DFT results

Calculations on gas-phase dissociative attachment (e + CF₃OCHF₂ → CF₃⁻ + CHF₂O) (parent molecule: difluoromethyl trifluoromethyl ether) with r²SCAN-D4//ωB97X-D3(BJ) (remark: not checked against measurements) yield a thermodynamic energy threshold E_thr at 0 K of 2.60 eV. With r²SCAN-D4//ωB97X-D3(BJ), we obtain for the ionizing electron–As(NCO)₃ collision producing As(NCO)₂ + NCO⁺ + 2e in the gas phase (remark: not checked against measurements) a thermodynamic energy threshold E_thr at 0 K of 14.88 eV. With PBE0-D3(BJ)//ωB97X-D3(BJ), we obtain for the gas-phase ion-pair formation e⁻ + ReOF5 → ReF5⁺ + O⁻ + e⁻ (remark: not checked against measurements) a thermodynamic energy threshold E_thr at 0 K of 13.68 eV. With PBE0-D3(BJ)//ωB97X-D3(BJ), we obtain for the neutral Cl loss channel in DEA to gaseous GeCl₂(NH₃) leaving GeCl(NH₃)⁻ as a loosely bound complex (remark: not checked against measurements) a thermodynamic energy threshold E_thr at 0 K of 3.37 eV. With ωB97M-V//ωB97X-D3(BJ), we obtain for the gas-phase dissociative electron attachment e⁻ + AuMe(CNMe) → Au(CNMe) + CH3⁻ (CNMe: methyl isocyanide) (remark: not checked against measurements) a thermodynamic energy threshold E_thr at 0 K of 3.43 eV. Calculations on the gas-phase dissociative electron attachment e⁻ + TaCl2(NH2) → TaCl2 + NH2⁻ with B2GP-PLYP-D3(BJ)//ωB97X-D3(BJ) (remark: not checked against measurements; a ground state's spin is unsure) yield a thermodynamic energy threshold E_thr at 0 K of 3.84 eV. Calculations on the gas-phase electron-impact dissociative ionization HfOCl + e⁻ → Cl⁺ + HfO + 2e⁻ with B2GP-PLYP-D3(BJ)//ωB97X-D3(BJ) (remark: not checked against measurements) yield a thermodynamic energy threshold E_thr at 0 K of 17.15 eV. With B2GP-PLYP-D3(BJ)//ωB97X-D3(BJ), we obtain for the gas-phase electron-impact dissociative ionization e + TaO(OH)₃ → TaO(OH)₂⁺ + OH + 2e (remark: not checked against measurements) a thermodynamic energy threshold E_thr at 0 K of 13.22 eV. With r²SCAN-D4//ωB97X-D3(BJ), we obtain for the gas-phase reaction e + C₂HCl₃ → CCl₂CH⁺ + Cl + 2e with rearrangement of the fragment ion (parent molecule: trichloroethylene) a thermodynamic energy threshold E_thr at 0 K of 12.40 eV. With ωB97M-V//ωB97X-D3(BJ), we obtain for the formation of the Rh(OH)⁺/OH⁻ ion pair in electron collisions with free Rh(OH)₂ molecules (remark: not checked against measurements; a ground state's spin is unsure) a thermodynamic energy threshold E_thr at 0 K of 9.94 eV. Calculations on the CF₃CFCHCH₂⁺ + F + 2e⁻ channel in electron ionization of gas-phase C₂F₅CH=CH₂ (parent molecule: 3,3,4,4,4-pentafluoro-1-butene) with B2GP-PLYP-D3(BJ)//ωB97X-D3(BJ) (remark: this method's mean absolute error is over its lab check's limit) yield a thermodynamic energy threshold E_thr at 0 K of 12.77 eV. With r²SCAN-D4//ωB97X-D3(BJ), we obtain for the gas-phase dissociative ionization e⁻ + NbF4(NHMe) → NbF4⁺ + NHMe + 2 e⁻ (remark: not checked against measurements) a thermodynamic energy threshold E_thr at 0 K of 11.30 eV. With PBE0-D3(BJ)//ωB97X-D3(BJ), we obtain for the gas-phase ion-pair formation e⁻ + Ge(OH)(hfac) → Ge(OH)⁺ + hfac⁻ + e⁻ (hfac: hexafluoroacetylacetonato) (remark: not checked against measurements) a thermodynamic energy threshold E_thr at 0 K of 7.09 eV. Calculations on the gas-phase ion-pair formation e⁻ + HfH(NMe2)2 → Hf(NMe2)2⁺ + H⁻ + e⁻ with PBE0-D3(BJ)//ωB97X-D3(BJ) (remark: not checked against measurements) yield a thermodynamic energy threshold E_thr at 0 K of 8.07 eV. Calculations on the gas-phase dissociative ionization e⁻ + NbEtCl4 → NbEtCl3 + Cl⁺ + 2 e⁻ with B2GP-PLYP-D3(BJ)//ωB97X-D3(BJ) (remark: not checked against measurements) yield a thermodynamic energy threshold E_thr at 0 K of 16.18 eV. Calculations on the gas-phase dissociative ionization e⁻ + In(OMe) → In + OCH3⁺ (rearranged) + 2 e⁻ with PBE0-D3(BJ)//ωB97X-D3(BJ) (remark: not checked against measurements) yield a thermodynamic energy threshold E_thr at 0 K of 10.60 eV. Calculations on the gas-phase dissociative electron attachment e⁻ + AlMe(O2CH) → Al(O2CH)⁻ (rearranged) + CH3 with B2GP-PLYP-D3(BJ)//ωB97X-D3(BJ) (remark: not checked against measurements) yield a thermodynamic energy threshold E_thr at 0 K of 1.72 eV. With B2GP-PLYP-D3(BJ)//ωB97X-D3(BJ), we obtain for the gas-phase dissociative electron attachment e⁻ + TeO2(OH) → TeO(OH)⁻ + O (remark: not checked against measurements) a thermodynamic energy threshold E_thr at 0 K of 0.76 eV. Calculations on the dissociative attachment of a free electron to MoBr(CO)₂ (gas phase, products Mo(CO)₂⁻ and Br) with PBE0-D3(BJ)//ωB97X-D3(BJ) (remark: not checked against measurements; a ground state's spin is unsure) yield a thermodynamic energy threshold E_thr at 0 K of 2.47 eV. Calculations on the gas-phase dissociative electron attachment e⁻ + Al(vinyl)Cl → Al(vinyl)⁻ + Cl with CCSD(T)//ωB97X-D3(BJ) (remark: not checked against measurements) yield a thermodynamic energy threshold E_thr at 0 K of 3.38 eV. With CCSD(T)//ωB97X-D3(BJ), we obtain for the gas-phase ion-pair formation e⁻ + BeI2 → BeI⁺ + I⁻ + e⁻ (remark: not checked against measurements) a thermodynamic energy threshold E_thr at 0 K of 9.28 eV. With CCSD(T)//ωB97X-D3(BJ), we obtain for the gas-phase ion-pair formation e⁻ + SbH2Et → SbHEt⁺ + H⁻ + e⁻ (remark: not checked against measurements) a thermodynamic energy threshold E_thr at 0 K of 9.82 eV. Calculations on the dipolar dissociation (DD) channel e⁻ + CrO₂Cl → O⁻ + [CrOCl]⁺ + e⁻ (gas phase) with r²SCAN-D4//ωB97X-D3(BJ) (remark: not checked against measurements; a ground state's spin is unsure) yield a thermodynamic energy threshold E_thr at 0 K of 12.79 eV. Calculations on the gas-phase dissociative electron attachment e⁻ + Si(OMe)3(OPh) → Si(OMe)3⁻ + OPh with r²SCAN-D4//ωB97X-D3(BJ) (remark: not checked against measurements) yield a thermodynamic energy threshold E_thr at 0 K of 3.03 eV. Calculations on the gas-phase dissociative ionization e⁻ + SiH2(OiPr) → SiH(OiPr) + H⁺ + 2 e⁻ with B2GP-PLYP-D3(BJ)//ωB97X-D3(BJ) (remark: not checked against measurements) yield a thermodynamic energy threshold E_thr at 0 K of 15.87 eV. Calculations on the gas-phase ion-pair formation e⁻ + SnMe3(vinyl) → SnMe3⁺ + C2H3⁻ + e⁻ with B2GP-PLYP-D3(BJ)//ωB97X-D3(BJ) (remark: not checked against measurements) yield a thermodynamic energy threshold E_thr at 0 K of 9.01 eV. With CCSD(T)//ωB97X-D3(BJ), we obtain for the gas-phase electron-impact dissociative ionization e + Co(SiH₃)(CO)₂ → Co(CO)₂⁺ + SiH₃ + 2e (remark: not checked against measurements; a ground state's spin is unsure) a thermodynamic energy threshold E_thr at 0 K of 8.85 eV. With CCSD(T)//ωB97X-D3(BJ), we obtain for the gas-phase dissociative ionization e⁻ + GeMe2Cl2 → GeMeCl2 + CH3⁺ + 2 e⁻ (remark: not checked against measurements) a thermodynamic energy threshold E_thr at 0 K of 13.25 eV. Calculations on the gas-phase dissociative electron attachment e⁻ + Mo(NtBu)H2 → Mo(NtBu)H⁻ + H with r²SCAN-D4//ωB97X-D3(BJ) (remark: not checked against measurements; a ground state's spin is unsure) yield a thermodynamic energy threshold E_thr at 0 K of 2.14 eV. Calculations on the gas-phase dissociative electron attachment e⁻ + SiCl3(NHtBu) → SiCl2(NHtBu) + Cl⁻ with PBE0-D3(BJ)//ωB97X-D3(BJ) (remark: not checked against measurements) yield a thermodynamic energy threshold E_thr at 0 K of 1.11 eV. With PBE0-D3(BJ)//ωB97X-D3(BJ), we obtain for the gas-phase dissociative ionization e⁻ + Si2HCl5 → SiHCl2SiCl2⁺ + Cl + 2 e⁻ (parent molecule: pentachlorodisilane) (remark: not checked against measurements) a thermodynamic energy threshold E_thr at 0 K of 12.03 eV. Calculations on the gas-phase dissociative ionization e⁻ + HfCl3(NHMe) → HfCl3 + NHMe⁺ (rearranged) + 2 e⁻ with r²SCAN-D4//ωB97X-D3(BJ) (remark: not checked against measurements) yield a thermodynamic energy threshold E_thr at 0 K of 10.43 eV.